compound & space group & system & functional & remark & result \\
\hline
As2Bi4Se3 & P-3m1 & uniaxial strain ε = -1.5% along [1-100] & r2SCAN+D3(BJ) & - & strain energy per atom 1.618 meV/atom; stress along the uniaxial loading direction (positive for tension) -1.210 GPa \\
CuAgS3 & C2 & - & PBEsol & - & cell volume per atom 18.1 A^3/atom \\
AlCa2Cu3Sn4 & P-4m2 & - & optB88-vdW & doubtful: it includes the strain energy of another functional's geometry & formation enthalpy -0.29 eV/atom \\
Br2Cl4STl2 & I4/mmm & at the lattice parameters of Cs2SCl4Br2 & DD-RSH-CAM & - & calculated band-gap energy 3.57 eV \\
Au3BaGa & I4mm & - & MACE-MPA-0 (machine-learned potential) & - & Hill shear modulus 14.84 GPa; Young's modulus (Voigt–Reuss–Hill average) 40.93 GPa; elastic constant C11 86.43 GPa; elastic constant C12 26.80 GPa; elastic constant C13 51.32 GPa; elastic constant C33 79.25 GPa \\
CaIn2Te4 & I422 & -3% (001) biaxial strain & r²SCAN & - & calculated smallest valence-to-conduction band gap at the same k-point 1.174 eV \\
Ba5Bi2O2 & P4/mmm & - & SCAN & - & harmonic mean of the directional hole effective masses 0.189 m_e \\
MgCd2Te3 & P3m1 & - & PBEsol & - & ρ_calc 5.153 g/cm³; ⟨d_NN⟩ 2.799 Å; unit-cell parameter a 4.583 Å; cell parameter along the c axis 11.20 Å; average nearest-neighbor distance at the 4-coordinate Te site 2.804 Å \\